According to r2SCAN, the (10-11) surface of ThFe4B (P6/mmm) has an E_vac − E_F of 3.6 eV.

At the r2SCAN level, the orthorhombic Mn2Pd5Sn(041) surface (No. 55) shows an E_vac − E_F of 4.6 eV.